First-principles data

underdense amorphous InGaZnO$_{4}$ of density 5.24 g/cm³, Ga atom (bonded to 4 O; 3.45 Å from the defect) at interstitial H (charge -1; as H on metal; nearest metals In at 1.7 Å, Ga at 2.7 Å, Zn at 3.0 Å, Zn at 3.3 Å and Ga at 3.5 Å) by HSE06 on r²SCAN geometries (remark: such values missed their lab check; a learned potential made the glass; usually not the lowest form at this charge) => quadrupole coupling C_Q of ⁷¹Ga 17.3 MHz